First-principles data

* In-Ga-Zn oxide (amorphous, 1:1:2 metal atomic ratio), 18 non-hydroxyl O atoms (those within 4 Å of the defect) at an O vacancy holding two H (charge +2; as one H on metal and a hydroxyl; the missing O was bonded to 1 Ga and 2 Zn; nearest metals Ga at 1.9 Å, Zn at 2.0 Å, Zn at 2.5 Å, Ga at 3.3 Å and Zn at 3.4 Å): r2SCAN (remark: not checked against measurements; a learned potential made the glass; without the cell's charged background, about 0.2 eV higher per unit of positive charge) average initial-state O 1s BE shift vs. the same atoms in the defect-free cell 0.29 eV
* In-Ga-Zn oxide (amorphous, 3:2:1 metal atomic ratio), 14 O atoms (those within 4 Å of the defect) at an O vacancy holding one H (charge -1; as H on metal; the missing O was bonded to 2 In, 1 Ga and 1 Zn; nearest metals Ga at 1.9 Å, Zn at 2.1 Å, In at 2.2 Å, In at 2.4 Å and In at 3.6 Å): r2SCAN (remark: not checked against measurements; a learned potential made the glass; it may ionize in a larger cell; metals trap two of the electrons, and in HSE06 such forms are almost never as stable as charge +1; without the cell's charged background, about 0.2 eV higher per unit of positive charge) average initial-state O 1s BE shift vs. the same atoms in the defect-free cell -0.02 eV
* In-Ga-Zn oxide (amorphous, 1:4:1 metal atomic ratio), 14 O atoms (those within 4 Å of the defect) at an O vacancy (charge 0; the missing O was bonded to 3 In and 1 Ga; nearest metals Ga at 1.6 Å, In at 1.8 Å, In at 2.6 Å, In at 2.7 Å and Ga at 3.2 Å): r2SCAN (remark: not checked against measurements; a learned potential made the glass) average initial-state O 1s BE shift vs. the same atoms in the defect-free cell 0.10 eV